{"formula": "orthorhombic CoFeMn2", "sg": "Imm2, No. 44", "xc": "PBEsol", "density of electronic states g(E) within roughly 0.2 eV on either side of the Fermi level [states/eV per atom]": 1.247, "average Fermi velocity [10⁵ m/s]": 2.235, "spin polarization near EF [%]": 34.62, "maximum local spin moment [μB]": 2.077, "magnetocrystalline anisotropy energy (positive for an easy axis) [meV per atom]": 0.036, "magnetocrystalline anisotropy energy density (positive for an easy axis) [MJ/m³]": 0.537}
{"formula": "monoclinic KCl2", "sg": "C2/m, No. 12", "xc": "r2SCAN+D3(BJ)", "computed bandgap energy [eV]": 3.00}
{"formula": "triclinic TeSe3O", "sg": "P1, No. 1", "case": "+3% biaxial strain parallel to (001)", "xc": "DD-r2SCANH", "computed lowest direct band-gap energy E_dir [eV]": 1.920}
{"formula": "rhombohedral Zn4HgCd3Se8", "sg": "R3m, No. 160", "case": "at a pressure of 6 GPa", "xc": "HSE06", "computed bandgap energy [eV]": 1.29}
{"formula": "TiFeSb", "sg": "P63mc", "xc": "SevenNet-0 (machine-learned potential)", "remark": "doubtful: it relaxed to a cell whose proportions differ from the given one's by over 8%", "cell volume per atom [Å³ per atom]": 16.7}
{"formula": "monoclinic Sn3CdMg2O6", "sg": "Cm, No. 8", "case": "shear strain of +2.25% between the [100] and [010] directions", "xc": "MGGAC", "remark": "doubtful", "hole effective mass mh* harmonically averaged over directions [m_0]": 0.899}
{"formula": "α-Bi2SeO5", "sg": "Aem2", "case": "+1.8% shear strain between [001] and [100]", "xc": "rVV10", "hole effective mass mh* harmonically averaged over directions [m_0]": 1.576, "strain-induced change in total energy [meV per atom]": 0.450, "shearing stress [GPa]": 0.486}
{"formula": "monoclinic C3H9ClSi", "sg": "P21/m, No. 11", "case": "at a pressure of 1 GPa", "xc": "rVV10", "remark": "doubtful", "hole effective mass mh* harmonically averaged over directions [m_0]": 1.662}